Experimentally, unstrained MnAl6 (Cmcm) has a band gap of 0 eV (metallic, no gap). MnAl₆ (space group Cmcm) (sheared by +1.2% between the [001] and [100] axes) was studied in HISS, where its computed electronic band gap equals 0.00 eV.
Hg4ZnSeTe4 (space group I-4m2) was studied in vdW-DF, where its computed electronic band gap equals 0.00 eV.
RhFeNi₂O₆ (space group R3) (ordered, space group R3, 50% unlike pairs) was studied in DFT-PBEsol (remark: doubtful), where its computed electronic band gap equals 0.00 eV.
Measurements on Bi2O3 (α) find a band gap of 2.85 eV (indirect). HP-Bi₂O₃ was studied in DFT-HSE06, where its computed electronic band gap equals 2.61 eV.